Computed values

Within PBEsol, Sc3In2N5 (space group I4/mmm) (remark: doubtful: the gap is so narrow that the bands may be inverted) is found to have an effective mass of electrons of 0.24 m₀.
Within PBE+D3(BJ), HfSnSe4 (space group C2/m) is found to have an effective mass of electrons of 0.63 m₀.
Within PBEsol, CaSn3Ta4O14 (space group R-3m) is found to have an effective mass of electrons of 0.88 m₀.
A sheet of SnGeSSe3 (space group Cm) (2 layers) was studied in PBE+D3(BJ) (remark: doubtful), where its effective mass of electrons equals 0.31 m₀.
Within WC, Zn3Si2GeN6 (space group C2/m) (remark: doubtful) is found to have an effective mass of electrons of 0.41 m₀.
Within PBEsol, MgGa2SnN4 (space group Pm) is found to have an effective mass of electrons of 0.13 m₀.
MgZn2CdO4 (space group Pm) was studied in SCAN, where its effective mass of electrons equals 0.22 m₀.
Within r2SCAN+D3(BJ), Cs2LiGaCl6 (space group R-3m) is found to have an effective mass of electrons of 0.87 m₀.
La2YAlO6 (space group P21) was studied in RPBE, where its effective mass of electrons equals 0.62 m₀.
Within PBEsol, HfZr2TiO8 (space group C222) is found to have an effective mass of electrons of 0.82 m₀.
Within PBE, Al2PAs (space group P3m1) is found to have an effective mass of electrons of 0.33 m₀.
Within PBE, Al8As3PSb4 (space group I-4m2) is found to have an effective mass of electrons of 0.13 m₀.
Within rev-vdW-DF2, Mo4S3Te4Se (space group Pm) is found to have an effective mass of electrons of 0.59 m₀.
Within LDA, a sheet of In5GaSe5S (space group Cm) (1 layer) is found to have an effective mass of electrons of 0.17 m₀.
Within PBEsol, BaPbHfZrO6 (space group Pmmm) (remark: doubtful) is found to have an effective mass of electrons of 0.65 m₀.
ZnPS3 (space group C2/m) was studied in PBEsol+D3, where its effective mass of electrons equals 0.28 m₀.
SnGe5N8 (space group Pm) was studied in PBE, where its effective mass of electrons equals 0.22 m₀.
beta-yttrium pyrosilicate was studied in SCAN, where its effective mass of electrons equals 0.54 m₀.
In4GaP5 (space group R3m) was studied in r2SCAN, where its effective mass of electrons equals 0.08 m₀.
Mg4CdO5 (space group Immm) was studied in LDA, where its effective mass of electrons equals 0.34 m₀.
Hf3ZrO8 (space group I-42m) was studied in PBEsol, where its effective mass of electrons equals 0.81 m₀.
Sc3Ga2B4Al3N12 (space group P3) was studied in r2SCAN, where its effective mass of electrons equals 0.68 m₀.
InGa2AlO6 (space group R3) was studied in PBEsol, where its effective mass of electrons equals 0.25 m₀.
Within PBEsol, Zn2SiGeN4 (space group Pc) is found to have an effective mass of electrons of 0.26 m₀.